With PBEsol, we obtain for half-Heusler PtSnTh a volume per atom of 25.5 Å³ per atom.

Calculations on 1T-Se2Sn (+5.4% shear strain between [1-100] and [0001]) with LDA yield a calculated energy gap of 0.43 eV. In experiments on unstrained Se2Sn (P-3m1), the band gap is 1.02 eV.